Calculated properties

When defect-free freestanding graphene with one Si atom on it is calculated with r²SCAN+rVV10 (remark: r2SCAN+rVV10 missed the one such barrier measured; bonds of the sheet break open; the atom probably desorbs more easily than it passes; assumes that the spin changes freely), the E_a for sheet penetration from the landing site is 6.59 eV.